{"compound": "cubic CoNi₂Pd", "space_group": "No. 216", "method": "PBEsol", "magnetic moment [μB/atom]": 0.86}
{"compound": "TaW3S8", "space_group": "Pmm2", "method": "r2SCAN", "remark": "doubtful: it includes the strain energy of another functional's geometry", "formation energy [eV/atom]": -0.96}
{"compound": "monoclinic Li₂IrO₃ (lithium iridate)", "space_group": "No. 12", "system": "uniaxial strain ε = +1% along [001]", "method": "vdW-DF-cx", "remark": "doubtful: the gap is so narrow that the bands may be crossed or inverted", "computed band gap [eV]": 0.13}
{"compound": "tetragonal AsIn₃Sb₂", "space_group": "No. 139", "system": "-3% equibiaxial strain in (001)", "method": "SevenNet-0 (machine-learned potential)", "energy relative to the unstrained cell [meV/atom]": 17.14, "mean in-plane stress, positive in tension [GPa]": -3.083}